According to PBEsol, the (100) facet of orthorhombic F7 Rb1 Tl2 [Cmmm, orthorhombic] (3.4 Å film) has a theoretical smallest direct gap of 2.016 eV. According to HSE06, an Ir-on-Ru substitution in hexagonal Co3 La2 Ru1 [P63/mmc, hexagonal] (1 in 6) has a density of states within about 0.4 eV of the Fermi level of 0.564 states/eV per atom. According to HISS, a 2D sheet of monoclinic ordered BiSbS1.5Te1.5 [P2/m, monoclinic] (1 layer) has an ionization energy of 5.47 eV. According to Stillinger-Weber (force field), monoclinic ordered Cd0.75Zn0.25S0.75Se0.25 [Cm, monoclinic] has a lowest optical phonon at the zone centre (negative if imaginary) of 91.15 cm⁻¹. At the r²SCAN+rVV10 level, tetragonal Ba1 Sc1 Sn1 [P4/nmm, tetragonal] shows a formation energy of -0.71 eV/atom. According to r2SCAN, rhombohedral Fe1 Nb8 S9 [R3m, rhombohedral] (far pair) has a lattice constant a of 9.894 Å, a lattice constant c of 19.82 Å and a shortest distance between the two Fe atoms of 3.513 Å. According to r2SCAN, a neutral Sc-on-Sn antisite (site 1 of 2) in tetragonal Pt12 Sc1 Sn3 [P4/mmm, tetragonal] (32-atom cell, from the pure elements) has a formation energy of -2.95 eV. According to HSE12s, the (001) facet of monoclinic Al1 Au1 S2 [C2/c, monoclinic] (14.6 Å film) has a theoretical smallest direct gap of 2.632 eV. At the HSEsol level, Cr [Im-3m] shows a density of states within about 0.4 eV of the Fermi level of 0.442 states/eV per atom. At the r²SCAN+SOC level, orthorhombic ordered Hf0.75Ti0.25Bi [Pmmn, orthorhombic] shows a theoretical band gap of 0.00 eV. According to HSE06, a Bi-on-Sb substitution (site 3 of 3) in monoclinic Mo2 Sb3 [C2/m, monoclinic] (1 in 18) (remark: doubtful: the average over energy may be far from the value at the Fermi level itself, and can even change the other way) has a density of states within about 0.4 eV of the Fermi level of 0.327 states/eV per atom. According to HSE06, La3InO6 [Cmc21] has a lattice constant a of 9.449 Å, a lattice constant b of 11.88 Å and a lattice constant c of 5.825 Å. According to HSE06, a neutral I self-interstitial in trigonal Cr1 Cs2 I6 Li1 [P-3m1, trigonal] (30-atom cell, from the pure elements) (remark: doubtful: it includes the strain energy of another functional's geometry) has a formation energy of 1.35 eV. According to MS0, the (100) surface of ThAu2Si2 [I4/mmm] (6.5 Å film) (remark: doubtful: it includes the strain energy of another functional's geometry) has a surface energy of 1.27 J/m2. At the HSE06 level, a C-on-N substitution (site 5 of 8) in monoclinic Hf1 Mo4 N8 W3 [Pm, monoclinic] (6.25% C) (remark: doubtful: the cells may differ in a second way, such as a distortion that only some of them made, so their differences needn't come from the stated change) shows a density of states within about 0.4 eV of the Fermi level of 0.256 states/eV per atom. According to EV93, the (100) facet of tetragonal As1 O8 V1 Y2 [I-4m2, tetragonal] (7.1 Å film) has an ionization energy of 6.86 eV.